Calculated properties

We ran HSE06 on Sc on Ga's site next to a vacancy of N in wurtzite GaN (P63mc) (charge +2, spin 1/2, about Cs symmetry, nucleus: Ga with 3 N at 1.88 to 1.90 Å, 3.34 Å from the atom with the most spin, mean of 2 alike) (remark: the isotropic part lacks core polarization) and found that its principal ⁶⁹Ga hyperfine value (smallest in size) is -8.91 MHz, its principal ⁶⁹Ga hyperfine value (middle in size) is -9.36 MHz and its principal ⁶⁹Ga hyperfine value (largest in size) is 73.8 MHz.